Computed values

HSE06 predicts that the point defect V(O) in tetragonal rutile SnO2 (charge +1, spin 1/2, about C2v symmetry, nucleus: Sn with 6 O at 2.05 to 2.08 Å, 3.78 Å from the atom with the most spin, mean of 2 alike) (remark: the isotropic part lacks core polarization) has an isotropic ¹¹⁹Sn hyperfine coupling constant A_iso of -174 MHz and a ¹¹⁹Sn dipolar hyperfine coupling T (A∥ = a_iso + 2T) of -0.15 MHz.